SCAN run on tetragonal BaFe2As2 (space group I4/mmm), lanthanum replacing barium, 1/5 substitution finished: density of states within about 0.4 eV of the Fermi energy = 0.750 states/eV per atom
r²SCAN run on V3Rh2 (space group Fmmm) finished: calculated band gap = 0.00 eV
SevenNet-l3i5 (machine-learned potential) run on LiAl3Cu12 (space group Im-3m) finished: cell volume per atom = 12.4 Å^3/atom
rVV10 run on VCrCl4I2 (space group C2/m) (remark: not the ground state) finished: cell volume per atom = 28.0 Å^3/atom